Calculated properties

We ran HSE06 hybrid DFT on InAlGaAs2P in Cm, #8 and found that its average volume per atom is 23.8 Å³/atom.
When Nb2S in P4/nmm (+2% uniaxial strain along [110]) is calculated with rev-vdW-DF2, the average volume per atom is 17.2 Å³/atom.
When thionyl difluoride in P1, #1 is calculated with rVV10, the lowest ω_opt(Γ) (< 0 if imaginary) is 66.50 cm-1.
We ran HISS on Ca3SeSiC2 in Cmmm, #65 (remark: doubtful: the cell and its end members may not have kept one structure) and found that its Ca3SeC3–Ca3SeSi3 mixing energy (Cmmm endmembers as reference) is 342.0 meV atom⁻¹.
We ran LDA (VWN) on CaAu3B in P-6m2, #187 and found that its D(E) averaged from about 0.2 eV below to about 0.2 eV above E_F is 0.382 states/eV per atom.
When ZnH4O2Br2 in C2/m, #12 is calculated with G0W0+BSE, the refractive index at 589 nm including excitonic effects is 1.835.
We ran DFT (PBEsol) on Ru2W3C2N3 in P-6m2, #187 (remark: without LO-TO splitting) and found that its highest-frequency Γ mode without LO–TO splitting is 631 cm-1.
We ran HSE06 hybrid DFT on CsKNa2Te2 in P4mm (+2.4% biaxial strain in the (110) plane, other dimensions held) and found that its calculated direct gap E_g,dir is 2.567 eV, its strain energy is 4.822 meV atom⁻¹ and its average in-plane normal stress (+ tensile, − compressive) is 0.781 GPa.
When La2PdCu in Amm2, #38 is calculated with HSE06 hybrid DFT, the calculated energy band gap is 0.00 eV.
When TaMo5 in P2/m is calculated with r2SCAN meta-GGA, the lowest ω_opt(Γ) (< 0 if imaginary) is 160.6 cm-1.
We ran r2SCAN+D3(BJ) on BeCdSeTe in Pmm2, #25 (+1% equibiaxial strain in (100)) and found that its average volume per atom is 25.3 Å³/atom.
We ran DFT (PBEsol) on HfCuSn in P6_3mc, #186 ([1-100] axis strained uniaxially by -2%) (remark: without LO-TO splitting) and found that its highest-frequency Γ mode without LO–TO splitting is 225 cm-1.
We ran DFT (PBEsol) on ordered Si0.5Ge0.5O2 in C2/c, #15 and found that its static ε_r is 7.0.
When Rb4AuI3 in Cmmm, #65 (P = 2 GPa) is calculated with PBEsol+D3, the average volume per atom is 40.2 Å³/atom.
We ran HSE06 hybrid DFT on ordered In0.4Ga0.2Al0.4P in I-4m2, #119 and found that its calculated energy band gap is 2.22 eV.
We ran HSE03 on HfWCu4 in F-43m, #216 and found that its D(E) averaged from about 0.2 eV below to about 0.2 eV above E_F is 0.543 states/eV per atom, its spin polarization near the Fermi level is -24.30 % and its largest local magnetic moment (spin contribution) is 1.847 μB.